Compound & Symmetry & System & Theory & Result \\
\hline
La$_2$NiZn & Amm2 & (001) plane strained biaxially by +1.5% & MS0 & density of states within about 0.2 eV of the Fermi level 0.896 states/eV per atom; mean Fermi velocity 2.502 10⁵ m/s \\
Nb$_4$N$_5$ & I4/m & (001) plane strained biaxially by +1.6% & HSEsol & density of states within about 0.2 eV of the Fermi level 0.171 states/eV per atom; energy relative to the unstrained cell 11.00 meV/atom; mean in-plane stress, positive in tension 9.653 GPa \\